## dissociation of adsorbed CHCCC into adsorbed CCCC and H on the Al/Ru-terminated RuAl(110) surface
optB88-vdW//rev-vdW-DF2 results
remark: the same calculation in rev-vdW-DF2 missed its lab check
forward barrier Ea,fwd, referenced to the adsorbed reactant: 0.68 eV

## rhombohedral perovskite LaAlO₃, Fᵢ, lowest-energy state along the hop path
DFT-HSE06 results
remark: rough, as the host's stress is far from linear; depends on the cell's size; a rival form or path lies close; not checked against measurements
minimum eigenvalue of the elastic dipole tensor P(q = +1), electron chemical potential at the VBM (positive for a defect that expands the host): 8.7 eV
P2 (principal elastic dipole components ordered P1 ≤ P2 ≤ P3, positive = expansive), q = +1, EF = E_VBM: 16.1 eV
P_max(q = +1, EF = E_VBM), largest eigenvalue of the elastic dipole tensor (positive = expansion): 27.4 eV

## K1 O3 Ta1 in Pm3̄m, cubic perovskite, [111] uniaxial-stress tensile loading, transverse and shear stresses relaxed
DFT-r2SCAN results
remark: run without spin, though a magnetic state lies lower at the highest stress; past the first instability in r2SCAN
ρv² of the slowest elastic wave at 1% elongation: 106.5 GPa
ρv² of the slowest elastic wave at 2.5% elongation: 105.4 GPa
ρv² of the slowest elastic wave at 5% elongation: 103.9 GPa
ρv² of the slowest elastic wave at 10% elongation: 101.9 GPa
ρv² of the slowest elastic wave at 17.5% elongation: 94.7 GPa
ρv² of the slowest elastic wave at 27.5% elongation: 51.0 GPa

## non-crystalline In–Ga–Zn oxide with [In]:[Ga]:[Zn] = 1:1:4, Zn atom (bonded to 4 O and 1 H; to 5 O without the defect; 1.90 Å from the defect) at an O vacancy holding one H (charge +1; as H on metal; the missing O was bonded to 2 In and 2 Zn; nearest metals In at 1.9 Å, Zn at 2.0 Å, Zn at 2.2 Å, In at 3.0 Å and Ga at 3.0 Å)
HSE06 on r2SCAN geometries results
remark: such values missed their lab check; a learned potential made the glass
⁶⁷Zn quadrupole coupling constant (C_Q): 6.8 MHz

## monoclinic HfO₂, Sc_Hf, charge +1, spin 1, about C1 symmetry, nucleus: Sc with 7 O at 2.11 to 2.21 Å, part of the defect, 2.16 Å from the atom with the most spin
PBEsol on HSE06 geometries results
remark: a lower, rearranged state exists
spin density integrated over the atom's Voronoi cell: -0.015 electrons

## layered hexagonal (held flat) GaN with Ca on 8.33% of the cation sites and Ti on 8.33% of the cation sites, clamped to the wurtzite phase's (0001) plane at +2% biaxial strain, one quasi-random Ga40Ca4Ti4N48 cell
DFT (LDA) results
remark: not checked against measurements
energy difference from the wurtzite film, E − E_film(wurtzite): 345.5 meV per formula unit

## Ga1 N1, As_N–B_Ga, net magnetization 1 μB (q = +1), 0 μB (q = 0)
DFT-HSE06 results
remark: from an extrapolated curve; such barriers missed their lab check, and real ones can be far lower
ΔEb for hole capture, q = 0 (classical, from potential energy curves along the configuration coordinate): 0.01 eV

## gas-phase reaction between Al(CH₃)₂Cl and atomic O yielding Al(CH₂)(CH₃)Cl and OH by abstraction
r2SCAN-D4//ωB97X-D3(BJ) results
remark: the same calculation in ωB97M-V missed its lab check on activation energies; the saddle lies below the separated products
ΔH‡(298 K) relative to separated reactants on the triplet surface: -150.1 kJ mol⁻¹

## non-crystalline In–Ga–Zn oxide with [In]:[Ga]:[Zn] = 1:4:1, Ga atom (with a share of the trapped electrons; neighbours O at 1.87, 1.89 and 1.90 Å; nearest metal Ga at 2.59 Å; 1.54 Å from the defect) at an O vacancy (charge 0; the missing O was bonded to 2 Ga and 1 Zn; nearest metals Ga at 1.5 Å, Ga at 1.6 Å, Zn at 2.2 Å, Zn at 3.6 Å and Zn at 3.6 Å)
r2SCAN ΔSCF results
remark: not checked against measurements; a learned potential made the glass
Ga 2p core-level binding energy shift relative to the Ga average in the defect-free film: -0.31 eV

## an O vacancy with added H near the interface of Al2O3 on In-terminated InP(001), 0.1 Å into the amorphous Al2O3 from interface 1, the upper cation-terminated (001) face of InP against Al2O3
DFT-HSE06 results
remark: one site in one model
net spin moment, q = 0: 1 Bohr magnetons
closest-neighbor bond length of the H atom, to Al, charge state 0: 1.704 Å
partial charge of the hydrogen atom from intrinsic atomic orbitals, charge state 0: -0.21 e
largest Hirshfeld-projected spin on any one atom, an In atom, charge state 0: 0.45 Bohr magnetons

## bixbyite In₂O₃ in Ia3̄, Cd_In, indium site having 6 oxygen neighbours, mean distance 2.19 Å, excess of spin-up over spin-down worth 2 μB at charge +1 and 1 μB at charge 0
DD-r2SCAN + one-dimensional multiphonon theory with HSE06 coupling results
remark: the same atoms are lower as another defect; other routes probably dominate; such values missed their lab check badly, and real capture can be far faster
electron capture cross section by direct multiphonon emission at 300 K for the defect in charge state +1: 2.2e-23 cm²

## theta-Al2O3 in C2/m, vacancy of Al next to interstitial H, charge 0, spin 1, on the Al site with 4 O at a mean 1.77 Å, about C1 symmetry, nucleus: Al with 4 O at 1.75 to 1.80 Å, 3.4 Å from the atom with the most spin
DD-PBE0 on HSE06 geometries results
²⁷Al CQ: -8.12 MHz
spin density integrated over the atom's Voronoi cell: -0.004 electrons

## gas-phase dissociative ionization e⁻ + NbCl4(SMe) → NbCl3(SMe)⁺ + Cl + 2 e⁻
CCSD(T)//ωB97X-D3(BJ) results
remark: not checked against measurements; some of this molecule's thresholds have a large triples correction
0 K thermochemical limit for the reaction: 10.41 eV

## amorphous indium zinc oxide with an atomic In:Zn ratio of 2:1, O atom (bonded to 4 In; 2.78 Å from the defect) at an O vacancy (charge 0; the missing O was bonded to 3 In and 1 Zn; nearest metals In at 1.6 Å, In at 2.1 Å, In at 2.4 Å, Zn at 2.7 Å and In at 3.7 Å)
HSE06 on r2SCAN geometries results
remark: such values missed their lab check; a learned potential made the glass; it may ionize in a larger cell
¹⁷O quadrupolar coupling constant C_Q: 3.28 MHz

## MgO in Fm-3m, Os on Mg's site, net spin 1 μB at charge +1 and 0 μB at charge 0
HISS results
generalized coordinate change ΔQ, charge states +1/0: 1.06 amu^½ Å
largest atomic displacement between the +1 and 0 charge states: 0.09 Å

## hydroxylated monoclinic ZrO2(-111), with 2.3 terminal OH, 2.3 bridging OH and 2.3 H2O per nm², C atom (in C2H5Zn; bonded to 3 H and C) of the adsorbed product of the step O-H* + ZnEt2 → O-ZnEt* + C2H6, coverage 0.75 per nm²
r2SCAN ΔSCF on r2SCAN+rVV10 geometries results
remark: not checked against measurements; the product may have lower forms
C 1s chemical shift with respect to C bonded to 3 H and C in diethylzinc vapor: -0.95 eV
initial-state part of the C 1s shift (relative to C bonded to 3 H and C in gaseous ZnEt2): 0.34 eV
screening contribution to the C 1s CLS vs. C bonded to 3 H and C in gas-phase diethylzinc: -1.29 eV